Computed values

| Compound | Symmetry | Case | Method | Remark | E(+/4+) - E_VBM [eV] | E_CBM - E(+/4+) [eV] | E(0/+) - E_VBM [eV] | E_CBM - E(0/+) [eV] | E(-/0) - E_VBM [eV] | E_CBM - E(-/0) [eV] |
|---|---|---|---|---|---|---|---|---|---|---|
| YAG (YAG) | Ia-3d | Li incorporated on the Y sublattice (Li_Y) | HSE06 | the host's gap may be too narrow | 0.35 | 5.93 | 0.61 | 5.68 | 1.22 | 5.07 |